Si(100)-(2×1) surface with every dimer terminated by one H per atom, loaded with 5.1 HF/nm², 1.18 nm² surface cell
functional: r2SCAN+rVV10
remark: a rebuilt layer, which a real surface needn't reach; from a provisional projection
mean ICOHP before the modification step for the back bonds to silicon that remain intact, at a lifted surface silicon atom bonded to 2 of the added hydrogen atoms: -5.06 eV
ICOHP averaged over the remaining back bonds to Si after the modification step, for a lifted surface Si bonded to 2 of the added H atoms: -5.58 eV

4H-SiC(0001), with one H on each top Si atom, after adsorbing 4.1 H per nm², 0.98 nm² surface cell
functional: r2SCAN+rVV10
remark: a rebuilt layer, which a real surface needn't reach; from a provisional projection; on the hexagonally stacked one of this polytype's two terraces
baseline mean ICOHP per surviving C–Si back bond, prior to modification, surface C that goes on to bond 1 added H: -7.08 eV
average C-Si back-bond ICOHP after surface modification (unbroken bonds, surface C with 1 added H): -7.26 eV

β-Si₃N₄(0001) precovered with 6.0 F nm⁻² and 6.0 NH nm⁻², with a further 5.3 HF nm⁻² adsorbed, 1.50 nm² surface cell
functional: r2SCAN+rVV10
remark: a rebuilt layer, which a real surface needn't reach; from a provisional projection
initial mean ICOHP of the N–Si back bonds that survive modification, for surface N that ends up lifted and bonded to 1 added H: -8.79 eV
average ICOHP(N–Si) after modification over the back bonds that remain intact for a lifted surface N bound to 1 added H: -9.08 eV

siloxane-bridged α-quartz SiO₂(0001) with 1.4 HF/nm² adsorbed on the bare surface, 1.44 nm² surface cell
functional: r2SCAN+rVV10
remark: a rebuilt layer, which a real surface needn't reach; from a provisional projection
baseline mean ICOHP per surviving O–Si back bond, prior to modification, surface O that goes on to bond 1 added H: -8.95 eV
average O-Si back-bond ICOHP after surface modification (unbroken bonds, surface O with 1 added H): -9.45 eV